Computed values

crystal & symmetry & case & method & remark & atomic volume [Å³/atom] \\
\hline
Cr$_{2}$BiYO$_{6}$ & R3, no. 146 & +2.4% biaxial strain in the (0001) plane & MACE-MPA-0 (machine-learned potential) & - & 13 \\
MoTiC & P3m1, no. 156 & - & DFT (PBE) & - & 13 \\
PtSnWSe6 & P3m1 & at 0.5 GPa & rev-vdW-DF2 & - & 23 \\
half-Heusler CoNbSb & F-43m, no. 216 & +2.4% biaxial strain in the (001) plane & PET-OMAD-S (machine-learned potential) & - & 18 \\
Cs3BiSbBr9 & P3m1 & - & r2SCAN+D3(BJ) & - & 38 \\
NbZrTi$_{2}$Ge$_{2}$Si$_{6}$ & C222, no. 21 & +0.8% biaxial strain in the (010) plane & DFT (PBEsol) & - & 15 \\
Ga$_{3}$InSe$_{2}$S$_{2}$ & P3m1, no. 156 & at 6 GPa & PBE+D3(BJ) & - & 21 \\
B2 CoTi & Pm-3m, no. 221 & -0.75% uniaxial strain along [111] & AM05 & doubtful & 13 \\